Computed values

Q: What does r2SCAN+U give for V3MoO6 [R3] (remark: without LO-TO splitting)?
A: The highest zone-center phonon frequency is 654 cm⁻¹.

Task: estimate the r2SCAN meta-GGA result for titanium dioxide-II.
Answer: net magnetic moment 0.00 μB per atom